Calculated properties

Calculations on Be2Zn3S3Se2 (R3m) with r2SCAN+D3(BJ) (remark: doubtful: it includes the strain energy of another functional's geometry) yield an energy of formation of -1.0 eV per atom.

With r2SCAN+rVV10, we obtain for Sn3MgO4 (Amm2) a lowest optical phonon at the zone centre (negative if imaginary) of 84.76 cm⁻¹.

Calculations on NaCaBi (F-43m) with PET-OMat-S+D3(BJ) (machine-learned potential) yield a longitudinal speed of sound in a polycrystal of 3.150 km/s, a transverse speed of sound in a polycrystal of 1.787 km/s and an elastic Debye temperature of 182.9 K.

Calculations on YRuAl (P-6m2) with DFT (PBEsol) yield an elastic Debye temperature of 297.9 K.